DFT results

## TiN(111), with a full layer of O in the places of the next N, and H on one O in three, carrying the product of O-H* + CoCp2 → O-Co(C5H5)* + CpH, reaction Co(C5H5)* + H2 → CoH* + CpH, 0.93 nm² cell, gas at 10 Pa
transition-state theory on r2SCAN+rVV10 results
remark: not checked against measurements; the precursor's own reaction is doubtful; the reference surface isn't in its lowest form
lg(r_net / s⁻¹) per site, competing pathways excluded, T = 150 °C: -12.6
lg(r_net / s⁻¹) per site, competing pathways excluded, T = 250 °C: -8.9
lg(r_net / s⁻¹) per site, competing pathways excluded, T = 350 °C: -6.3
lg(r_net / s⁻¹) per site, competing pathways excluded, T = 450 °C: -4.5

## pristine Ru(0001), reaction Ru(EtCp)2 → C14H17Ru* + H* (by C-H scission; Ru(EtCp)2 = bis(ethylcyclopentadienyl)ruthenium) at a full inhibitor layer of 1,3-diisopropylimidazol-2-ylidene (bound by IiPr → C9H15N2* + ½ H2; 1.9 per nm²), less one molecule per cell,, 1.57 nm² cell
rev-vdW-DF2//r2SCAN+rVV10 results
remark: not checked against measurements
ΔE_TS (vs. separated reactants): -0.44 eV
activation barrier from the adsorbed state: 0.02 eV
TS energy on the inhibited surface relative to that on the uninhibited surface, each at its best site: 1.40 eV
reaction energy from the separated reactants to the adsorbed products: -1.35 eV

## hydroxylated (-111) surface of monoclinic HfO2 with terminal and bridging OH coverages of 2.3 and 2.3 nm⁻², respectively, reaction O-H* + HfCl4 → O-HfCl3* + HCl at a full inhibitor layer of butanethiol (bound by BuSH + OH* → C4H9S* + H2O; 3.8 per nm²), less one molecule per cell,, 1.31 nm² cell, gas at 10 Pa
transition-state theory on r2SCAN+rVV10 results
remark: not checked against measurements; from a constrained structure, not a true saddle; with estimated vibrations
lg(r_net / s⁻¹) per site, competing pathways excluded, T = 150 °C: 4.0
lg(r_net / s⁻¹) per site, competing pathways excluded, T = 250 °C: 4.1
lg(r_net / s⁻¹) per site, competing pathways excluded, T = 350 °C: 4.1

## pristine W(110), bis(ethylbenzene)molybdenum adsorbed on a full inhibitor layer of butanethiol (bound by BuSH → C4H9S* + ½ H2; 6.1 per nm²), 1.48 nm² cell
r2SCAN+rVV10 results
remark: not checked against measurements; a structure isn't fully relaxed
non-dissociative adsorption energy (negative if bound): -0.57 eV

## dried amorphous SiO2, with strained, exposed Si and 1.4 free OH per nm², reaction O-H* + Ru(tmm)(CO)3 → O-Ru(CO)3(tmm·H)* (Ru(tmm)(CO)3 = tricarbonyl(trimethylenemethane)ruthenium) at a full inhibitor layer of butanethiol (bound by BuSH → C4H9S* + H*; 0.7 per nm²), 1.45 nm² cell
rev-vdW-DF2//r2SCAN+rVV10 results
remark: not checked against measurements; from a constrained structure, not a true saddle; one patch of a glass that a learned potential made; the slab has a lower form; the true top may be higher
ΔE_TS (vs. separated reactants): 0.47 eV
TS energy on the inhibited surface relative to that on the uninhibited surface, each at its best site: 0.20 eV